Computed values

Q: What does HSEsol give for AuCa16Si7O32 (Cm, monoclinic)?
A: The volume per atom is 13.6 A^3/atom.

Q: What does DFT-r2SCAN give for BeHgSe2 (I-42d, tetragonal)?
A: The volume per atom is 22.4 A^3/atom.

Task: estimate the r2SCANh result for Ti15PbSr8Ba8O48 (Imm2, orthorhombic).
Answer: volume per atom 12.5 A^3/atom

Task: estimate the r2SCAN+rVV10 result for Bi2BaNa4 (R-3m, rhombohedral).
Answer: volume per atom 32.6 A^3/atom